[HSE06 hybrid DFT] Cr3C2 [Cmcm], Cr-site Ti (site 2 of 2), 1 in 18 (remark: doubtful: the cell isn't fully relaxed): substitution energy E_sub = -2.46 eV
[DFT-LDA] CaNiAgGe [P4/nmm], Ge-site Ga, 1 in 8: density of states within about 0.4 eV of the Fermi energy = 0.599 states/eV per atom
[r2SCAN meta-GGA] BaRuP [P4/nmm]: formation energy per atom = -0.99 eV/atom
[DFT (PBEsol)] HfZr4Ag(110) surface [P4/mmm], 4.4 Å film: WF = 3.96 eV